formula; case; functional; remark; electron-impact ionisation rate coefficient for Maxwellian electrons at kT = 2 eV [m³/s]; electron-impact ionisation rate coefficient for Maxwellian electrons at kT = 3 eV [m³/s]; electron-impact ionisation rate coefficient for Maxwellian electrons at kT = 5 eV [m³/s]; electron-impact ionisation rate coefficient for Maxwellian electrons at kT = 10 eV [m³/s]
gaseous W(O)H; name: hydridooxotungsten; binary-encounter-Bethe (BEB) theory on G0W0 levels//ωB97X-D3(BJ); not checked against measurements; 4.1e-16; 2.7e-15; 1.4e-14; 6.4e-14